1. bare Si(100), with buckled dimers (p(2×2)) versus amorphous Si3N4 with 4.3 NH2 and 4.3 NH per nm², initial uptake of GeH4 with no inhibitor, precursor at 10 Pa: transition-state theory on rev-vdW-DF2//r2SCAN+rVV10 (no better than guessing on published processes) (remark: this method missed its lab check on sticking probabilities; first steps on ideal surfaces, not a film's selectivity; one patch of a glass that a learned potential made; the limits are for a further step that takes 1 s or no time; the slab has a lower form; this approach missed its lab check on selectivity; uptake on bare Si may be too low) lower limit of the log10 uptake rate ratio (bare Si/Si₃N₄) at 400 °C 5.8, lower limit of the log10 uptake rate ratio (bare Si/Si₃N₄) at 500 °C 4.9, lower limit of the log10 uptake rate ratio (bare Si/Si₃N₄) at 600 °C 3.5, upper-bound log10 relative uptake rate on clean, unpassivated Si with respect to Si₃N₄ at 400 °C 12.6, upper-bound log10 relative uptake rate on clean, unpassivated Si with respect to Si₃N₄ at 500 °C 11.0, upper-bound log10 relative uptake rate on clean, unpassivated Si with respect to Si₃N₄ at 600 °C 8.9